Computed values

- Br1 F3 Th1 (Pnma): r2SCAN meta-GGA r2SCAN-calculated ε_inf 3.55